With WC, we obtain for a rhenium dopant on an indium site in InP (site fraction 1/16) (remark: doubtful) a calculated largest spacing between adjacent energy levels near the Fermi level of 0.461 eV. Experimentally, undoped InP (cubic (-43m), F-43m) has a band gap of 1.35 eV.
With DFT-HSE06, we obtain for orthorhombic KSe3Tl in Cmc2_1 a calculated largest spacing between adjacent energy levels near the Fermi level of 1.077 eV and a calculated energy separation between the highest filled and lowest empty states of 1.077 eV.
Calculations on Cd6S2SeTe3 in P3m1 with DD-RSH-CAM yield a calculated largest spacing between adjacent energy levels near the Fermi level of 1.246 eV and a calculated energy separation between the highest filled and lowest empty states of 1.246 eV.
Calculations on a neutral sulfur vacancy in orthorhombic OSY in Cmce (supercell size: 36 atoms) with RS-DDH yield a calculated largest spacing between adjacent energy levels near the Fermi level of 3.071 eV and a calculated energy separation between the highest filled and lowest empty states of 3.071 eV.